Simulation summary

Task: estimate the HSE06 + transition-state theory with r²SCAN prefactors result for an O vacancy in amorphous In-Ga-Zn oxide (In:Ga:Zn = 1:1:2) (mean over sites) (remark: a learned potential made the glass; not checked against measurements).
Answer: log10 of the lowest-barrier hop's rate per second (charge +2, the vacancy moves, at 100 °C) 3.8, log10 of the lowest-barrier hop's rate per second (charge +2, the vacancy moves, at 250 °C) 6.5 and log10 of the lowest-barrier hop's rate per second (charge +2, the vacancy moves, at 400 °C) 8.0

Task: estimate the rev-vdW-DF2 result for *CH3OH → *CH2OH + *H over Ru(10-11) (remark: not checked against measurements).
Answer: reaction energy (each species adsorbed separately) -0.46 eV

Task: estimate the rev-vdW-DF2 result for a pseudomorphic Mo film on Re(0001) (remark: the same calculation in r2SCAN+rVV10 missed its lab check on wetting).
Answer: energy per atom to add monolayer 1 from the unstrained bulk metal (negative if it wets) 0.26 eV, energy per atom to add monolayer 2 from the unstrained bulk metal 0.32 eV, energy per atom to add monolayer 3 from the unstrained bulk metal 0.36 eV, change in surface energy from the first monolayer, against the bulk metal 0.64 J/m², binding energy per atom of the first monolayer against free atoms (positive if bound) 6.50 eV and energy per atom to bury the first monolayer under the substrate's top layer 0.26 eV

Q: What does optB88-vdW//rev-vdW-DF2 give for the reaction Mo(CH2CHCH2)Cp(CO)2* → Mo(CH2CHCH)Cp(CO)2* + H* on Mo(110) precovered with 2.9 CH2CHCH2 per nm² (1.75 nm² cell) (remark: the same calculation in rev-vdW-DF2 missed its lab check on clean surfaces' barriers; the layer rearranges into a higher form than its reference, and a lower one may exist; the search may have missed a lower arrangement of the layer; only an estimate, as no saddle converged)?
A: The energy of the transition state relative to the gas-phase reactant is -2.08 eV and the energy of the transition state less that on the clean surface, both relative to the gas is 2.02 eV.

Q: What does scalar-relativistic PBE0 give for an isolated neutral K–Ca atom pair (ΔE = E_pair − ΣE_atom, lowest electronic state identified) (remark: not checked against measurements)?
A: The interaction energy (0.5 Å apart) is 863.3 eV, the interaction energy (0.6 Å apart) is 527.1 eV, the interaction energy (0.7 Å apart) is 338.7 eV, the interaction energy (0.8 Å apart) is 214.0 eV, the interaction energy (0.9 Å apart) is 137.4 eV and the interaction energy (1 Å apart) is 93.88 eV.

Q: What does PBEsol on HSE06 geometries give for the V_{Zn}–Hf_{In} complex in monoclinic indium gallium zinc oxide InGaZnO4 (No. 10) (Ga and Zn ordered in rows, charge 0, spin 1/2, on the In site with 6 O at a mean 2.19 Å, about C1 symmetry, nucleus: In with 6 O at 2.11 to 2.24 Å, 4.75 Å from the atom with the most spin) (remark: this charge is never the stable one)?
A: The net spin on the atom (in its Voronoi cell) is 0.000 electrons.

Q: What does PBEsol give for the band of the Si-H stretch of SiH3 bonded to Si (one mode per cell) at the reacting site after the step Si2H6(g) → Si2H5* + H* (at an adatom and the nearest rest atom (bare Si and bare Si)) on clean Si(111)-2×2 with adatoms (simulation cell of 1.5 nm²) (remark: the product may have lower forms)?
A: The mean length of the stretching bonds is 1.503 Å.

Task: estimate the B3LYP-D4/C-PCM result for the intermediate in the aqueous cleavage of the Si-Cl bond of SiCl(OH)2-Cl by water (3 further explicit waters, in pure water, associative path; at this point: adduct).
Answer: Si-Cl distance (bond to the leaving group) 2.113 Å

Task: estimate the r2SCAN result for the Sr_{Hf}–S_{O} complex in monoclinic HfO2 (charge +4, at a 3-fold site of O, C1 symmetry, local vibrational mode: the highest of 3, mainly a stretch of O-S).
Answer: share of the mode's kinetic energy (on an O 1.54 Å from the defect's S) 0.60, share of the mode's kinetic energy (on the defect's S) 0.33 and share of the mode's kinetic energy (on an O 1.56 Å from the defect's S) 0.02

Q: What does scalar-relativistic r²SCAN give for an isolated neutral P–S atom pair (lowest state found, E_int/V_nn, with V_nn the nuclear repulsion energy) (remark: not checked against measurements)?
A: The screening function (0.4 Å apart) is 0.134, the screening function (0.45 Å apart) is 0.110, the screening function (0.5 Å apart) is 0.0899, the screening function (0.6 Å apart) is 0.0627, the screening function (0.7 Å apart) is 0.0457 and the screening function (0.8 Å apart) is 0.0345.

Task: estimate the B3LYP-D4/C-PCM result for the intermediate in the aqueous cleavage of the Si-O bond of Si(OSiH3)2(OH)-OSiH3 (a cluster model of SiO2) by water (helped by acetic acid) (3 further explicit waters, etchant at 1 mol/L, associative path; at this point: adduct).
Answer: Si-O distance (bond to the leaving group) 1.758 Å

Q: What does transition-state theory on HSE06-D3(BJ)//r²SCAN+rVV10 give for the reaction O-[C3H9Si]* + Mo(MeCp)(CO)2(NO) → O-Mo(CO)2(NO)* + [C3H9Si]MeCp (Mo(MeCp)(CO)2(NO) = dicarbonyl(methylcyclopentadienyl)(nitrosyl)molybdenum) at a full inhibitor layer of (dimethylamino)trimethylsilane (bound by SiMe3(NMe2) + H* → SiC3H9* + C2H7N; 2.7 per nm²), less one molecule per cell, on a-Al2O3 (7.2 OH/nm²) (in-plane cell area 1.11 nm², pressure of the gas 10 Pa) (remark: not checked against measurements; one patch of a glass that a learned potential made; the slab has a lower form; with estimated vibrations)?
A: The log10 of the rate constant of the reaction from the adsorbed state in s⁻¹ (250 °C) is -18.9.

Q: What does r²SCAN-D4//ωB97X-D3(BJ) give for the gas-phase dissociative ionization e⁻ + AlMe2(NMe3) → AlMe(NMe3)⁺ + CH3 + 2 e⁻ (remark: not checked against measurements)?
A: The thermochemical threshold energy at 0 K is 8.15 eV.

Task: estimate the r2SCAN result for an O vacancy holding two H in amorphous In-Zn oxide (In:Zn = 1:3) (remark: a learned potential made the glass; not checked against measurements; the RPA puts such levels lower in energy).
Answer: standard deviation over sites of the transition level (+2/0) 0.20 eV and standard deviation over sites of the transition level (+2/0, after any downhill hop at each charge) 0.12 eV

Q: What does optB88-vdW//rev-vdW-DF2 give for CH3CH2CH3 on W(110) (remark: the same calculation in rev-vdW-DF2 missed its lab check on binding energies)?
A: The harmonic free energy of adsorption at 10 Pa (200 °C) is 0.63 eV, the harmonic free energy of adsorption at 10 Pa (300 °C) is 0.85 eV and the harmonic free energy of adsorption at 10 Pa (400 °C) is 1.07 eV.

Task: estimate the ωB97M(2) with measured sublimation enthalpies and rev-vdW-DF2's formation energy of the solid result for the reaction TiF4(g) + 4 SiH4(g) → TiSi2(s) + 2 SiF2(g) + 8 H2(g) (remark: the same calculation in ωB97M-V missed its lab check).
Answer: reaction enthalpy at 298 K 0.85 eV